First-principles data

We ran r2SCAN on Rb2SrCeS4 (P2/m) and found that its r2SCAN gap without the coupling is 1.14 eV. When Cl<sub>2</sub>CoH<sub>2</sub>MgO<sub>2</sub> (P3m1) is calculated with r2SCAN+U+rVV10, the hole mass (in the ab plane) is 1.7 m_e. When CuMo<sub>3</sub>O<sub>10</sub>·H<sub>2</sub>O (Pnma) is calculated with r2SCAN+U, the energy above hull is 36 meV/atom and the density is 4.20 g/cm³. We ran r2SCAN on iridium-193 Mössbauer spectra of IrTi<sub>3</sub> (Immm) and found that its isomer shift against Ir metal (Ir) is 1.73 mm/s. When Bi<sub>2</sub>In<sub>3</sub>La (C2/c) is calculated with r2SCAN+rVV10, the resistivity times mean free path along worst axis is 26.5 ×10⁻¹⁶ Ω m². When GeSnSrZn<sub>2</sub> (I4mm) is calculated with r2SCAN, the quadrupole coupling size (Ge) is 33.3 MHz and the highest NQR line (Ge) is 5.54 MHz. When NiPPt (Pmn2<sub>1</sub>) is calculated with r2SCAN, the unscreened plasma energy of free electrons is 3.73 eV, the least unscreened plasma energy over polarisations is 3.24 eV, the lowest plasmon is 21.61 eV, the sunlight absorbed by an opaque piece is 43 %, the daylight through a 10 nm film is 26 % and the width of hyperbolic range is 0.00 eV. When Al<sub>3</sub>Au<sub>2</sub>PtZr<sub>3</sub> (P-62m) is calculated with r2SCAN (remark: metallic, and in good metals electrons carry most of the heat), the bulk over shear modulus is 2.01, the longitudinal sound speed is 5.15 km/s, the transverse sound speed is 2.82 km/s, the mean sound speed is 3.14 km/s, the Debye temperature is 355 K and the minimum lattice thermal conductivity is 0.87 W/(m K). We ran r2SCAN on AgClF<sub>6</sub>K<sub>2</sub> (P-1) and found that its formation energy is -1.86 eV per atom. We ran r2SCAN on N<sub>6</sub>Sc<sub>8</sub>Zr (R-3) and found that its unscreened plasma energy of free electrons is 3.22 eV, its least unscreened plasma energy over polarisations is 1.51 eV, its lowest plasmon is 13.03 eV, its plasmonic quality −ε1/ε2 at 633 nm is 0.26, its sunlight absorbed by an opaque piece is 49 % and its daylight through a 10 nm film is 44 %. When Co<sub>8</sub>Mo (I4/mmm) is calculated with r2SCAN, the magnetisation is 1.51 T and the spin polarisation at Fermi level is -7 %. When Ba<sub>2</sub>Ge<sub>12</sub>O<sub>27</sub>Sr (C2) is calculated with r2SCAN, the electron mass (at 4° from c) is 0.38 m_e and the electron mass (across that direction) is 0.40 m_e.